Crystal; Symmetry; Functional; Computed VBM–CBM gap [eV]
Hf4NbN5; Immm, No. 71; PBEsol; 0.00